First-principles data

HISS gives Si on Hf's site near the interface of monoclinic HfO2(001) on amorphous SiO2 (1.3 Å into the monoclinic HfO2 from interface 1, at a site bonded to 7 O) (remark: one site in one model; involves a charge at which the stack's own anions bond to each other; the same calculation in HSE06 missed its lab check) an E(+2/0) − Ev, m-HfO2 of 1.70 eV.